Calculated properties

DFT-HSE06 gives Zr substituting for Ta (Zr_Ta) in Al5Ir4Ta [P4/mmm] (1 in 4) a density of electronic states g(E) within roughly 0.4 eV on either side of the Fermi level of 0.169 states/eV per atom. r²SCAN+rVV10 gives the (010) surface plane of CrV [Cmmm] (10.4 Å film) a density of electronic states g(E) within roughly 0.2 eV on either side of the Fermi level of 0.930 states/eV per atom. DFT-PBEsol gives Ag substituting for Mg (Ag_Mg) (next to 6 Mg, 4 Sr and 2 Zn) in ZnMg4Sr [Pmma] (1 in 16) a substitution energy E_sub of 0.0 eV. DFT-PBEsol gives the (010) surface plane of Rh6ZrSc5 [Cmmm] (20.2 Å film) an electron work function of 4.0 eV. DFT-PBEsol predicts that neutral F at an interstitial site (F_i) in Cd4Mg2S3Se3 [P2/m] (24-atom cell) (remark: doubtful: the moment doesn't fit the electron count, so bands are partly filled on this k-mesh) has a cell spin magnetic moment of 0.555 μ_B and a largest on-site spin moment of 0.153 μ_B. HLE16 predicts that Pt substituting for Al (Pt_Al) in aluminum antimonide (1 in 27) (remark: doubtful: the moment doesn't fit the electron count, so bands are partly filled on this k-mesh) has a calculated width of the largest electronic gap close to EF of 0.568 eV and a calculated gap between the highest occupied and lowest unoccupied levels of 0.000 eV. Measurements on undoped AlSb (zincblende, F-43m) find a band gap of 1.62 eV. HSE12 predicts that a two-dimensional (2D) nanosheet of HfSTe [P2/m] (1 layer) has a calculated Eg of 0.2 eV. DFT-r2SCAN gives the (10-10) surface plane of Al3PdNb2 [P63/mmc] (13.5 Å film) an E_surf of 2.2 J/m^2. DFT-HSE06 predicts that the (010) surface plane of TaTi2Hf3N6 [C2/m] (14.0 Å film) has a calculated Eg of 0.0 eV. DFT-r2SCAN gives the (110) surface of Co8Si [I4/mmm] (20.8 Å film) a calculated Eg of 0.0 eV. SevenNet-l3i5+D3(BJ) (machine-learned potential) gives ZnSnSe2 [P63mc] a Hill shear modulus of 5.01 GPa, a modulus of elasticity (Hill average) of 14.12 GPa, a second-order elastic constant C11 of 50.80 GPa, a second-order elastic constant C12 of 25.32 GPa, a second-order elastic constant C13 of 28.91 GPa and a second-order elastic constant C33 of 24.35 GPa. TM gives the (11-20) surface plane of BiTlNaRb [R3m] (10.6 Å film) (remark: doubtful: it includes the strain energy of another functional's geometry) an E_surf of 0.3 J/m^2. DFT-r2SCAN predicts that Pt substituting for Ru (next to 5 Ni, 3 Ru and 6 Si) in RuNiSi [P3m1] (16.7% Pt) has a density of electronic states g(E) within roughly 0.4 eV on either side of the Fermi level of 0.558 states/eV per atom. DFT-PBEsol predicts that Hg substituting for Ag (Hg_Ag) in SnAg2BeTe4 [I-42m] (1 in 8) (remark: doubtful: the average over energy may be far from the value at the Fermi level itself, and can even change the other way) has a density of electronic states g(E) within roughly 0.4 eV on either side of the Fermi level of 0.257 states/eV per atom. PBEsol+DMFT predicts that a neutral Ni vacancy in Rb4NiO4 [C2/m] (36-atom cell) has a largest local d moment surviving at long times in the paramagnet of 1.425 μ_B and a largest instantaneous d-electron local moment of 1.746 μ_B. DFT-PBEsol gives a neutral F vacancy (V_F) (next to 8 F, 2 La, 1 Na and 1 Sr) in LaSrNaF6 [P3] (27-atom cell, from the pure elements) an energy of formation of 6.4 eV. r²SCAN+SOC predicts that the (100) surface plane of Zn4Rh2Mg3 [C2/m] (4.2 Å film) has an electron work function of 4.0 eV. PBEsol+DMFT gives the (11-20) surface plane of AlNiPtCo [R3m] (5.4 Å film) a calculated Eg of 0.0 eV. DFT-r2SCAN gives In4Au6Pd5Cu [Fmmm] (remark: doubtful) a density of electronic states g(E) within roughly 0.4 eV on either side of the Fermi level of 0.349 states/eV per atom and an alloy formation enthalpy from the Pmmm parent compounds Pd3Au3In2 and Cu3Au3In2 of 3.703 meV/atom. DFT-r2SCAN predicts that N substituting for O (N_O) in NiTeO2 [R-3m] (1 in 16) (remark: doubtful) has a cell spin magnetic moment of 1.997 μ_B. DFT-PBEsol gives neutral H at an interstitial site (H_i) in antiperovskite rubidium auride oxide [Pm-3m] (40-atom cell, from the pure elements) (remark: doubtful) an energy of formation of 0.7 eV. BLYP predicts that Mn substituting for Al (Mn_Al) (site 1 of 2) in D022 vanadium trialuminide (6.67% Mn) has a density of electronic states g(E) within roughly 0.4 eV on either side of the Fermi level of 0.498 states/eV per atom, a spin polarisation in the vicinity of the Fermi level of 10.70 %, a cell spin magnetic moment of 4.09 μ_B and a largest on-site spin moment of 3.161 μ_B. DFT-HSE06 predicts that the (10-10) surface plane of Al4GaFe7 [P-3m1] (10.5 Å film) has a calculated Eg of 0.0 eV. r²SCAN+SOC predicts that Pb substituting for Ga (Pb_Ga) in GaAg3Au3 [P63/m] (1 in 4) (remark: doubtful: it includes the strain energy of another functional's geometry) has a substitution energy E_sub of 0.7 eV. B1WC predicts that Lu4Te3S4 [C2/m] has a photon energy at which the absorption coefficient reaches 10 μm⁻¹ of 2.333 eV, a reflectance at 589 nm of 28.23 %, a 589 nm refractive index of 3.268, an extinction coefficient κ (λ = 589 nm) of 0.013, a 193 nm refractive index of 2.218 and an extinction coefficient κ (λ = 193 nm) of 1.899. vdW-DF3-opt1 predicts that a neutral Ga-on-In antisite in a sheet of InGa3Se3S (32-atom cell, from the pure elements) (remark: doubtful: it includes the strain energy of another functional's geometry) has an energy of formation of -0.4 eV. DFT-r2SCAN gives Ge3Si7C2 [P3m1] a cell length a of 3.634 Å and a c of 18.20 Å. DFT-PBEsol predicts that the (001) surface plane of NiPd [C2/m] (8.6 Å film) has a mean distance to the closest neighbouring atom of 2.494 Å, a film thickness (nucleus to nucleus) of 7.137 Å and a separation of the closest pair of atoms of 2.456 Å. r²SCAN+D3(BJ) gives a sheet of ZrSn3Se8 [P2/m] (1 layer) an ionization potential of 6.4 eV. r²SCAN+SOC predicts that the (11-20) surface plane of TaTi3C2N2 [R-3m] (4.6 Å film) has a density of electronic states g(E) within roughly 0.2 eV on either side of the Fermi level of 0.408 states/eV per atom. DFT-HSE06 gives a neutral Ge vacancy (V_Ge) (site 1 of 3) in lead tetragermanate [C2] (28-atom cell, from the pure elements) (remark: doubtful: it includes the strain energy of another functional's geometry) an energy of formation of 13.2 eV. HSE03 gives the (11-20) surface plane of Cd3MgS2Se2 [R3m] (4.2 Å film) a calculated direct gap Eg,dir of 3.011 eV.